With r2SCAN meta-GGA, we obtain for CuZr2Se4 (copper zirconium selenide) in Fd-3m a bulk modulus of 80 GPa.
Calculations on MgPdAu intermetallic in Cm with r2SCAN meta-GGA yield a bulk modulus of 125 GPa.
With r2SCAN meta-GGA, we obtain for LiSr2TcN4 (lithium strontium technetium nitride) in P21/m a bulk modulus of 82 GPa.
Calculations on AgCuGe2Te4 in Fmm2 with r2SCAN+rVV10 yield a bulk modulus of 39 GPa.
With r2SCAN meta-GGA, we obtain for Y6Mg23Te (yttrium magnesium telluride) in Fm-3m a bulk modulus of 45 GPa.
With r2SCAN meta-GGA, we obtain for Y3CrC3 in Cmcm a bulk modulus of 124 GPa.
With r2SCAN meta-GGA, we obtain for C3In2N3Ti8 in P-3m1 a bulk modulus of 188 GPa.
With r2SCAN meta-GGA, we obtain for BaZnO2 (barium zinc oxide) in Pnma a bulk modulus of 79 GPa.
Calculations on CoCrWO6 (cobalt chromium tungsten oxide) in P42nm with r2SCAN+U yield a bulk modulus of 223 GPa.
With r2SCAN meta-GGA, we obtain for Ca5Rh19P12 in P-62m a bulk modulus of 185 GPa.
With r2SCAN+U, we obtain for AlCa3FeO12Si3 in Ia-3 a bulk modulus of 163 GPa.
With r2SCAN meta-GGA, we obtain for Ca2IrPd3Ga4 intermetallic in P-4m2 a bulk modulus of 104 GPa.